crystal, symmetry, system, functional, remark, result
α-cristobalite SiO₂(101) slab with single (Q3) silanols at a coverage of 4.9 nm⁻², -, "C atom (in C13H17HfO; bonded to H, 2 C and Hf; one of 8 alike) of the adsorbed product of the step O-H* + Hf(MeCp)2Me(OMe) → O-Hf(MeCp)2(OMe)* + CH4, at a coverage of 0.61/nm²", HSE06 ΔSCF on r2SCAN+rVV10 geometries, "its lab check passed, but had no case like this; the product may have lower forms", "C 1s binding energy (referenced to the vacuum level of the adsorbate-free surface, calibrated to one measured line) 290.20 eV"
monoclinic HfO₂, P2₁/c, "nitrogen–aluminum defect pair (N(O)–Al(Hf)), charge +3, at a 3-fold site of O, C1 symmetry, local vibrational mode: the highest of 2, mainly a stretch of O-N", RPBE at r2SCAN's lattice, "its lab check passed, but had no case like this", harmonic vibrational frequency 1209 cm^-1
sinoite (Si₂N₂O), -, "silicon-site copper (Cu(Si)), charge 0, spin 3/2, about C1 symmetry, nucleus: Cu with 1 O at 1.81 Å and 3 N at 1.87 to 1.89 Å, part of the defect and with the most spin", PBEsol on HSE06 geometries, not checked against measurements, C_Q(⁶³Cu) 21.6 MHz
hydroxylated m-ZrO₂(1̄11) with 4.5 bridging OH/nm², -, "HfCl4 adsorbed on a full inhibitor layer of acetylacetone (enol) (bound by Hacac + OH* → C5H7O2* + H2O; 3.0 per nm²), 1.33 nm² surface unit cell", r2SCAN+rVV10, "the adsorbed precursor has a lower state, perhaps behind a barrier", "d(Cl_mol···H_inh), shortest 2.98 Å; height of the precursor Hf atom above the topmost heavy atom of the undisturbed layer 2.3 Å; net charge of the adsorbed molecule by Bader charge analysis 0.00 e"
"HfO₂ (tetragonal, P42/nmc) with [Sr] = 6.25% of cation sites, compensating [V_O] = 3.12% of O sites and the dopants filling consecutive cation planes normal to the FE-phase b axis one by one", -, fully relaxed Hf₃₀Sr₂O₆₂ supercell, PBEsol, "the same calculation in r2SCAN+rVV10 missed its lab check; the tetragonal cell is distorted, and is tetragonal only on average", energy referenced to the polar Pca21 structure -14.7 meV per formula unit
"acetone adsorbed on TiN(111), with a full layer of NH in the places of the next N", -, "undissociated, 1.08 molecules/nm²", r2SCAN+rVV10, an idealized termination, E_def(surface) 0.05 eV; E(adsorbate in adsorbed geometry) − E(relaxed free adsorbate) 0.02 eV; interaction energy between the deformed adsorbate and the deformed surface -0.50 eV; nonlocal dispersion contribution to the adsorption energy -0.28 eV
gas-phase dissociation SnH2(OMe)2 → SnH2(OMe) + OCH3, -, -, CCSD(T)//ωB97X-D3(BJ), not checked against measurements, "bond strength (BDE, 0 K) 3.47 eV"
hexagonal ZrRuP, -, crystal structure from r2SCAN, HSE06, -, "a-axis ρ₀λ figure of merit in the constant-mean-free-path approximation 28.1 ×10⁻¹⁶ Ω m²; ρ₀λ product along c (constant mean free path approximation) 11.1 ×10⁻¹⁶ Ω m²; resistivity times electron mean free path (same λ for all states, from the directional mean of the conductivity) 18.6 ×10⁻¹⁶ Ω m²"
"(Zn, Ti) co-doped layered hexagonal Al₀.₆₇Sc₀.₃₃N with 4.17% Zn and 4.17% Ti on the cation sites, layers held flat", -, "stress-free, Al₂₈Sc₁₆Ti₂Zn₂N₄₈ SQS supercell, one configuration", LDA, not checked against measurements, a 3.418 Å; unit-cell dimension along the c axis 4.249 Å
surface reaction NiCl₂(ads) + SiH₃(ads) → NiCl(ads) + SiH₃Cl(ads) on Ni/Si-terminated NiSi(111), -, -, harmonic transition-state theory on rev-vdW-DF2, this method missed its lab check on barriers; further bonds break past the saddle, "log10 of the reverse rate coefficient in s⁻¹ per surface site at 300 °C, for unit coverages of the reacting species 13.1"
a-TiO₂ (4.1 OH/nm²), -, "reaction O-H* + HfCp2Me2 → O-Hf(C5H5)2Me* + CH4 (HfCp2Me2 = bis(cyclopentadienyl)dimethylhafnium), 1.46 nm² surface unit cell", optB88-vdW//r2SCAN+rVV10, r2SCAN+rVV10 missed its lab check on barriers; one patch of a glass that a learned potential made, "E_TS − E_IS, with the adsorbed state as initial state (IS) 0.29 eV; E_TS relative to the separated reactants -0.96 eV"
rutile TiO₂ supercell (8 formula units) with 1 Si substituting for Ti, -, "P1 phase, (110) film epitaxially constrained to the RuO₂ lattice, ideal rutile frame with a ≤ b", PBEsol, not checked against measurements; for one orientation of the dopants, lattice constant a 4.461 Å; b 4.463 Å; length of lattice vector c 3.094 Å; cell volume per formula unit 30.80 Å3; largest absolute difference between a cell angle and 90° 0.2 °
CH₃NH* fragmentation step giving CH₃* + NH* on an IrAl(110) slab with an Al/Ir mixed termination, -, -, optB88-vdW//rev-vdW-DF2, "the same calculation in rev-vdW-DF2 missed its lab check; a lower path, on which other bonds change too, may exist", energy barrier for the surface reaction from the adsorbed initial state 1.96 eV
bare Cu(111) slab, -, "surface Cu atom (bonded to 9 Cu, and to O of the adsorbate; 0.1 Å above the adsorbate-free surface's top heavy atom; one of 2 alike) beside intact adsorbed Si(nPr)(OMe)3, at a coverage of 0.67/nm²", RPBE ΔSCF on r2SCAN+rVV10 geometries, "its lab check passed, but had no case like this", Cu 2p3/2 core-level binding energy relative to E_F (calibrated against one experimental peak) 932.47 eV; XPS chemical shift of Cu 2p3/2 from the substrate component -0.34 eV
amorphous oxide of Ga and Zn in the atomic ratio 1:1, -, "O atom (bonded to 3 Zn at 1.84 to 1.91 Å), pristine, quenched model 2", r2SCAN with semicore states, such values missed their lab check; a learned potential made the glass, ¹⁷O quadrupole coupling constant (C_Q) 4.98 MHz
"short-circuited Mo/o-ZrO₂/Mo heterostructure (polar Pca2_1 phase, all layers (111)-oriented)", -, "6 cation planes thick, bcc Mo strained to fit the film, abrupt single-domain model, polarization counted from cubic fluorite, at the interface that the polarization points toward", r2SCAN+rVV10, not checked against measurements; the electrode is strained by up to 6.8%, number of contacts per unit area between film O and electrode Mo atoms 6.6 per nm²; shortest contact distance between film O and electrode Mo atoms 2.01 Å; average O(film)–Mo(electrode) contact distance 2.04 Å; number of contacts per unit area between film Zr and electrode Mo atoms 26.3 per nm²; shortest contact distance between film Zr and electrode Mo atoms 3.08 Å; average Zr(film)–Mo(electrode) contact distance 3.49 Å